| Formula | System | Theory | Remark | Result |
|---|---|---|---|---|
| otherwise H-saturated Ge(001)(2×1) | reaction SiHCl3(g) → SiHCl2* + Cl* (dissociative adsorption) at the two atoms of one dimer (bare Ge and bare Ge), slab model with a 2.56 nm² lateral cell | r²SCAN+rVV10 | - | length of the new Si-Ge bond in the product 2.37 Å; length of the new Cl-Ge bond in the product 2.19 Å |
| reaction Ru(EtCp)(dmpd)* → Ru(EtCp)* + dmpd* on Ru(0001) precovered with 0.6 (EtCp) per nm² | 1.59 nm² cell, dmpd: 2,4-dimethylpentadienyl | harmonic transition-state theory on rev-vdW-DF2 | this method missed its lab check on clean surfaces' barriers; only an estimate, as no saddle converged; may be too fast, as any rise to the separated fragments isn't counted | log10 of the forward rate constant in s⁻¹ (200 °C) 6.2; log10 of the forward rate constant in s⁻¹ (300 °C) 7.8; log10 of the forward rate constant in s⁻¹ (400 °C) 8.8 |
| the reaction SiH3OC(CH3)(CHC(CH3)(O))* → acac* + SiH3* on Ir(211) | acac: acetylacetonate | harmonic transition-state theory on optB88-vdW//rev-vdW-DF2 | the same calculation in rev-vdW-DF2 missed its lab check on barriers; a lower, chelated state may have been missed; the path may rise further; the barrier may be far too high, as the path may not begin at the reactant's lowest pose; it probably has a faster way to split; only an estimate, as no saddle converged; a reactant or product has no intact minimum; further bonds break past the saddle | log10 of the forward rate constant in s⁻¹ (200 °C) 9.5; log10 of the forward rate constant in s⁻¹ (300 °C) 10.1; log10 of the forward rate constant in s⁻¹ (400 °C) 10.5 |
| gas-phase reaction Cd(NMe2)2 → CdH(NMe2) + MeN=CH2 | - | PBE0-D3(BJ) | - | magnitude of the transition state's imaginary frequency 817 cm-1; C-H distance in the transition state (breaking bond) 1.515 Å; Cd-N distance in the transition state (breaking bond) 2.297 Å; Cd-H distance in the transition state (forming bond) 1.874 Å |